the study of a defect (r2SCAN+rVV10, against HSE06's band edges) run on Ag2CdSiSe3S (space group Cm), interstitial Co finished: E_f(defect) at E_F = (E_V + E_C)/2 for the most favorable chemical potentials = 2.04 eV, formation energy of the interstitial with the Fermi level at midgap, referenced to the pure element = 1.76 eV
the study of a defect (r2SCAN, against HSE06's band edges) run on Bi2Si2O7 (space group C2/m, no. 12), Zn interstitial (Zn_i) finished: E_f(defect) at E_F = (E_V + E_C)/2 for the most favorable chemical potentials = 0.94 eV, formation energy of the interstitial with the Fermi level at midgap, referenced to the pure element = -0.08 eV
the study of a defect (r2SCAN, against HSE06's band edges) run on cubic BP, Ni incorporated on the B sublattice (NiB) finished: E_f(defect) at E_F = (E_V + E_C)/2 for the most favorable chemical potentials = 2.56 eV
the study of a defect (r2SCAN, against HSE06's band edges) run on TiSn7O16 (space group Immm, no. 71), Au interstitial (Au_i) finished: E_f(defect) at E_F = (E_V + E_C)/2 for the most favorable chemical potentials = 4.77 eV, mid-gap formation enthalpy ΔH_f of the Au interstitial (Δμ_Au = 0 relative to the element) = 4.77 eV
the study of a defect (r2SCAN+rVV10, against HSE06's band edges) run on BiSb7Te12 (space group C2/m, no. 12), Na interstitial (Na_i) finished: E_f(defect) at E_F = (E_V + E_C)/2 for the most favorable chemical potentials = 0.72 eV, formation energy of the interstitial with the Fermi level at midgap, referenced to the pure element = -0.99 eV
the study of a defect (r2SCAN+rVV10, against HSE06's band edges) run on ordered GaSb0.75As0.25 (space group P-43m, no. 215), Ca interstitial (Ca_i) finished: E_f(defect) at E_F = (E_V + E_C)/2 for the most favorable chemical potentials = 1.62 eV, formation energy of the interstitial with the Fermi level at midgap, referenced to the pure element = -0.49 eV
the study of a defect (r2SCAN, against HSE06's band edges) run on ordered MgSe0.5S0.5 (space group P-4m2, no. 115), Pd interstitial (Pd_i) finished: E_f(defect) at E_F = (E_V + E_C)/2 for the most favorable chemical potentials = 1.17 eV
the study of a defect (r2SCAN, against HSE06's band edges, with one trapped carrier's self-interaction removed) run on Bi14MoO24 (space group P1), interstitial Li finished: E_f(defect) at E_F = (E_V + E_C)/2 for the most favorable chemical potentials = 0.39 eV, formation energy of the interstitial with the Fermi level at midgap, referenced to the pure element = -1.96 eV
the study of a defect (r2SCAN, against HSE06's band edges) run on ZnBeGe2N4 (space group I-4, no. 82), W incorporated on the Ge sublattice (WGe) finished: E_f(defect) at E_F = (E_V + E_C)/2 for the most favorable chemical potentials = 1.86 eV, formation energy of the defect on its preferred site (Fermi level at midgap, most favourable chemical potentials) = 1.85 eV
the study of a defect (r2SCAN+rVV10, against HSE06's band edges) run on ordered Cd0.875Zn0.125Te (space group F-43m, no. 216), In incorporated on the Cd sublattice (InCd) finished: E_f(defect) at E_F = (E_V + E_C)/2 for the most favorable chemical potentials = -0.04 eV, formation energy of the defect on its preferred site (Fermi level at midgap, most favourable chemical potentials) = -0.04 eV
the study of a defect (r2SCAN, against HSE06's band edges) run on zinc-blende CdTe (space group F-43m, no. 216), Br interstitial (Br_i) finished: E_f(defect) at E_F = (E_V + E_C)/2 for the most favorable chemical potentials = 1.89 eV, formation energy of the interstitial with the Fermi level at midgap, referenced to the pure element = 0.81 eV
the study of a defect (r2SCAN, against HSE06's band edges) run on Zr5Ti7O24 (space group Pc, no. 7), Cl interstitial (Cl_i) finished: E_f(defect) at E_F = (E_V + E_C)/2 for the most favorable chemical potentials = 4.47 eV, formation energy of the interstitial with the Fermi level at midgap, referenced to the pure element = 3.27 eV